First-principles data

Task: estimate the CAM-B3LYP result for orthorhombic InGa3NP2As (Pmm2, No. 25).
Answer: calculated smallest direct gap 3.222 eV

Q: What does optB86b-vdW give for AgCNS (Pnnm) (-0.75% biaxial strain in the (001) plane)?
A: The calculated smallest direct gap is 2.126 eV.

Task: estimate the SCAN result for C40 CrSi2 (P6222, No. 180) (ε_biax = -1% in the (0001) plane).
Answer: calculated smallest direct gap 0.885 eV
In the lab, unstrained CrSi2 (P6222) shows a smallest direct gap of 0.67 eV (optical absorption).

Task: estimate the HISS result for trigonal CsPbTlCl6 (P312, No. 149) (ε_biax = +1% in the (11-20) plane).
Answer: calculated smallest direct gap 3.653 eV

Q: What does r²SCAN+D3(BJ) give for TiZrSnS6 (Cm) (-1.6% biaxial strain in the (001) plane)?
A: The calculated smallest direct gap is 0.888 eV.

Task: estimate the DD-RSH-CAM result for lime (CaO) (under +4.5% shear between [110] and [001]).
Answer: calculated smallest direct gap 7.323 eV
In the lab, unstrained CaO (NaCl type, Fm-3m) shows a smallest direct gap of 6.88 eV (single crystal, 2 K, direct gap at X point).

Task: estimate the HISS result for ZrSnO4 (Cmmm) (at 4 GPa).
Answer: calculated smallest direct gap 5.155 eV

Q: What does HISS+SOC give for Cd2Zn3Se3Te2 (R3m) (+1% biaxial strain in the (11-20) plane, other dimensions held)?
A: The calculated smallest direct gap is 0.888 eV, the energy relative to the unstrained cell is 2.127 meV/atom and the mean in-plane stress, positive in tension is 1.231 GPa.